DFT results

Experiment gives Bi2Te2Se (R-3m) a band gap of 0.3 eV (n-type). At the DFT-LDA level, the (010) surface plane of Bi2Te2Se (No. 11) (8.7 Å film) shows a computed bandgap of 0.46 eV.
According to PET-MAD-S 1.6 (machine-learned potential), ZnHg2Te3 (No. 119) has a ΔEf of -0.33 eV atom⁻¹.
According to r2SCAN meta-GGA, SnPd4YMg2 (No. 166) has a length of lattice vector a of 4.672 angstrom and a c lattice constant of 22.56 angstrom.
According to RPA@r2SCAN, VTa3B4 (No. 8) has an E_mix (ref. TaB and VB, both Cmcm) of 30.11 meV per atom.
At the HSE06 hybrid DFT level, the (100) surface plane of In2BaTe4 (No. 97) (8.5 Å film) shows a VBM depth below vacuum of 6.03 eV.
According to DFT-LDA, a sheet of ZrS2I2 (C2/m) (2 layers) has a VBM depth below vacuum of 6.01 eV.
As measured, undoped SiO2 (amorphous, fused silica) has a band gap of 8.9 eV. At the r2SCAN+rVV10 level, Pd on the Si site in β-cristobalite silicon dioxide (No. 122) (1 in 16) shows a computed largest eigenvalue gap in the neighborhood of the Fermi level of 2.930 eV and a computed gap between the highest occupied and lowest unoccupied levels of 1.201 eV.
According to r2SCAN meta-GGA, Co4FeSb4 (No. 87) (remark: doubtful: it includes the strain energy of another functional's geometry) has an E_mix (ref. Fe5Sb4 and Co5Sb4, both I4/m) of -62.20 meV per atom.
According to SCAN, the (010) surface plane of PbLaO2Cl (No. 11) (8.2 Å film) has a VBM depth below vacuum of 5.28 eV.
According to DFT (PBEsol), Au7Pd2Ca3 (No. 12) (remark: doubtful: it relaxed to a cell whose proportions differ from the given one's by over 8%) has a lowest optical phonon frequency at Γ (imaginary shown as negative) of 35.79 cm^-1.
According to TASK, Cr on the Cu site (site 1 of 2) in monoclinic Cu2SiS3 (8.33% Cr) has a total spin magnetic moment of the cell of 5 Bohr magnetons and a largest local magnetic moment (spin contribution) of 3.860 Bohr magnetons.
According to r2SCAN+D3(BJ), Si on the Al site in SnAl2Sr3O9 (No. 164) (25% Si) (remark: doubtful: the average over energy may be far from the value at the Fermi level itself, and can even change the other way) has a density of states within about 0.4 eV of the Fermi energy of 0.474 states/eV per atom.